Within PBEsol, the TiIrCoGe (100) surface (I-4m2, tetragonal) (thickness t = 7.7 Å) is found to have a work function φ of 4.41 eV.
Neutral V_Al (13-fold site) in RuGa2Al6 (P31m, trigonal) (27 atoms/cell) was studied in r²SCAN, where its average outward displacement of the defect's nearest neighbors equals -0.028 Å and its max. displacement of host atoms equals 0.194 Å.
the Ga2AlBAs4 (010) surface (Cm, monoclinic) (thickness t = 3.8 Å) was studied in HSE06, where its E_vac − E_CBM equals 3.60 eV.
Neutral V_Ta (9-fold site) in T2-Ta5B2Si (I4/mcm, tetragonal) (32-atom simulation cell, with respect to the elemental phases) was studied in PET-MAD-S 1.6 (machine-learned potential), where its defect formation enthalpy ΔH_f equals 4.29 eV.
Within r²SCAN+SOC, Bi_Se (next to 1 Cd, 2 Hg and 1 Zn) in Cd2HgZn3Se6 (Cm, monoclinic) (substituted fraction x = 1/18) (remark: doubtful: it includes the strain energy of another functional's geometry) is found to have a substitution energy of 2.27 eV.
Within r²SCAN, MgHfBi (Fmmm) is found to have a mean atomic volume of 24.1 A^3/atom.
Within HSE12, the (001) surface of ScNbGe (I4/mmm) (14.8 Å film) is found to have a theoretical VBM–CBM gap of 0.00 eV.
W2Ru2Cu3Ni (Fmmm, orthorhombic) was studied in AM05, where its density of electronic states g(E) within roughly 0.4 eV on either side of the Fermi level equals 0.748 states/eV per atom.
Within r²SCAN+rVV10, the Cu2ZnAl2 (100) surface (Pmmn, orthorhombic) (thickness t = 8.1 Å) is found to have a work function φ of 4.68 eV.
Ge substituting for Sn (4-fold site) in BaIr2Sn2 (Cmme) (1 in 12) was studied in r²SCAN, where its substitution energy equals 0.06 eV.
the BeGeAs2 (110) surface (I-42d, tetragonal) (thickness t = 3.8 Å) was studied in LDA, where its theoretical lowest direct band-gap energy E_dir equals 1.269 eV.
Within r²SCAN, the (110) surface of InGaSb2 (I-42d) (6.7 Å film) is found to have an ionization potential (IP) of 4.83 eV.
the Cs2AgAuCl2Br4 (100) surface (I4/mmm, tetragonal) (thickness t = 11.3 Å) was studied in PBEsol, where its ionization potential (IP) equals 6.10 eV.
Within r²SCAN, the Ba2IrO6 (111) surface (Fm-3m, cubic) (thickness t = 14.0 Å) is found to have a work function φ of 4.76 eV.
Mn_Mo (site 2 of 2) in Mo2AlC (R3m, rhombohedral) (substituted fraction x = 1/14) was studied in r²SCAN+rVV10, where its substitution energy equals -0.05 eV.
Neutral H_i in Pt3Cu2Al3 (P4mm, tetragonal) (32-atom simulation cell, with respect to the elemental phases) was studied in MACE-MPA-0 (machine-learned potential), where its defect formation enthalpy ΔH_f equals 0.42 eV.